NaMnOF (P3m1) (element: Mn) was studied in PBEsol+U+V (U and V by linear response), where its largest moment of an atom by PBEsol+U+V equals 4.01 μB.